DFT results

## ScAg8Zn2, (110)-oriented film, about 8 Å thick (on the ordered crystal's own axes)
PBEsol results
a: 6.624 Å
unit-cell parameter b: 7.473 Å
average nearest-neighbour interatomic distance: 2.717 Å
distance between the outermost atomic planes: 7.183 Å

## ZrNbRuC [P-6m2], Ta substituting for Nb, 1 in 8
r2SCAN results
a: 3.143 Å
lattice parameter c: 13.65 Å
⟨d⟩ from the doped site to its 3 NNs: 2.180 Å
ΔV_atom/V_atom: -0.043 %

## CaWO4 [I41/a], Rh substituting for W, 12.5% Rh
r2SCAN results
a: 5.233 Å
lattice parameter c: 11.38 Å
⟨d⟩ from the doped site to its 4 NNs: 1.794 Å
ΔV_atom/V_atom: -0.061 %

## Hf3Sb [I-4]
r2SCAN results
a: 11.20 Å
lattice parameter c: 5.663 Å
density: 12.28 g/cm³
average nearest-neighbour interatomic distance: 2.881 Å
minimum distance between any two atoms: 2.860 Å
expt.: a = 11.19, c = 5.636 Å (Fe3P type, X-ray powder diffraction), density 12.37 g/cm³ (Fe3P type, X-ray density, X-ray powder diffraction)

## fergusonite LaNbO4 [C2/c], Lu substituting for La, 1 in 4
PBEsol results
remark: doubtful: the cell's symmetry or starting geometry may have kept it from a lower structure
a: 7.460 Å
unit-cell parameter b: 11.29 Å
lattice parameter c: 5.278 Å
ΔV_atom/V_atom: -2.651 %

## Pd2AgSb, (110)-oriented film, about 9 Å thick (on the ordered crystal's own axes)
PBEsol results
a: 4.552 Å
unit-cell parameter b: 6.437 Å
average nearest-neighbour interatomic distance: 2.723 Å
distance between the outermost atomic planes: 7.130 Å

## Sc2MnTiO6 [R3], Cu substituting for Mn, 1 in 4
r2SCAN results
a: 5.236 Å
lattice parameter c: 14.12 Å
⟨d⟩ from the doped site to its 3 NNs: 1.941 Å
ΔV_atom/V_atom: -0.524 %

## TaGe [P2_13], Si_Ge, 1 in 16
r2SCAN results
a: 5.103 Å
⟨d⟩ from the doped site to its 13 NNs: 2.916 Å
ΔV_atom/V_atom: -0.316 %

## YCuSi [Pmmm]
PBEsol results
a: 3.781 Å
unit-cell parameter b: 4.057 Å
lattice parameter c: 7.048 Å

## Sn4S3Se5 [P3m1], I substituting for Se (site 2 of 5), 1 in 15
r²SCAN+D3(BJ) results
a: 3.779 Å
lattice parameter c: 24.80 Å
⟨d⟩ from the doped site to its 3 NNs: 3.051 Å
ΔV_atom/V_atom: 2.214 %

## Ta2MoAlN2 [P2_1/m]
r2SCAN results
a: 5.952 Å
unit-cell parameter b: 3.102 Å
lattice parameter c: 7.955 Å

## ditantalum silicide [I4/mcm], Rh_Si, 1 in 8
r2SCAN results
a: 6.206 Å
lattice parameter c: 5.037 Å
⟨d⟩ from the doped site to its 10 NNs: 2.625 Å
ΔV_atom/V_atom: 1.001 %